Computed values

At the TASK on r²SCAN geometries level, 4H-SiC:S (P63mc, [S] = 3.0×10²¹ cm⁻³, 6.25% of Si sites) (periodically repeated neutral dopants, k site coordinated by 4 C, r2SCAN lattice constants of the pristine host, site symmetry m, no SOC) (remark: not checked against measurements) shows a calculated mean energy of the impurity band in the gap (above the valence band edge) of 1.52 eV, a calculated bottom of the impurity band in the gap (above the valence band edge) of 0.49 eV, a calculated top of the impurity band in the gap (above the valence band edge) of 2.03 eV, a filling of the impurity band in the gap of 100 %, a share on S of the impurity band in the gap of 29 % and a share on S's neighbors of the impurity band in the gap of 43 %. According to LAK on r²SCAN geometries, SiGe (F-43m) with O on 6.25% of the Si sites (1.5×10²¹ cm⁻³) (ordered alloy, periodic array of neutral dopants, at the undoped r2SCAN lattice, site symmetry mm2, no spin-orbit coupling) (remark: not checked against measurements; the host is distorted throughout the cell; another form is close in energy, and other methods may prefer it) has a calculated mean energy of the impurity band in the gap (above the valence band edge) of 0.82 eV, a calculated bottom of the impurity band in the gap (above the valence band edge) of 0.58 eV, a calculated top of the impurity band in the gap (above the valence band edge) of 1.14 eV, a filling of the impurity band in the gap of 0.0 %, a share on O of the impurity band in the gap of 6 % and a share on O's neighbors of the impurity band in the gap of 50 %. At the LAK on r²SCAN geometries level, tetragonal SnO2 (P42/mnm) with 4.17% of the Sn atoms replaced by Te (1.1×10²¹ cm⁻³) (neutral dopants in a periodic supercell, undoped r2SCAN lattice parameters, without SOC) (remark: not checked against measurements) shows a calculated mean energy of the impurity band in the gap (above the valence band edge) of 1.57 eV, a calculated bottom of the impurity band in the gap (above the valence band edge) of 1.22 eV, a calculated top of the impurity band in the gap (above the valence band edge) of 1.66 eV, a filling of the impurity band in the gap of 100 %, a share on Te of the impurity band in the gap of 27 % and a share on Te's neighbors of the impurity band in the gap of 50 %. At the LAK on r²SCAN geometries level, Ge (Fd-3m) with O on 3.12% of the Ge sites (1.4×10²¹ cm⁻³) (periodic array of neutral dopants, at the undoped r2SCAN lattice, site symmetry mm2, no spin-orbit coupling, conduction band edge taken at L) (remark: not checked against measurements; the host is distorted throughout the cell; another form is close in energy, and other methods may prefer it; its carriers are neither clearly free nor bound; the valence band edge is ill-defined) shows a calculated mean energy of the impurity band in the gap (above the valence band edge) of 0.29 eV, a calculated bottom of the impurity band in the gap (above the valence band edge) of -0.04 eV, a calculated top of the impurity band in the gap (above the valence band edge) of 0.76 eV, a filling of the impurity band in the gap of 1 %, a share on O of the impurity band in the gap of 3 % and a share on O's neighbors of the impurity band in the gap of 40 %.